Computed values

We ran PBE on a two-dimensional structure of Ga6 S5 Te1 (remark: doubtful: the cell and its end members may not have kept one structure) and found that its alloy formation energy referenced to the corresponding GaS and GaTe sheets is 13.30 meV per atom. We ran r2SCAN on a sheet of Ga4TeS3 and found that its alloy formation energy referenced to the corresponding GaS and GaTe sheets is 36.93 meV per atom.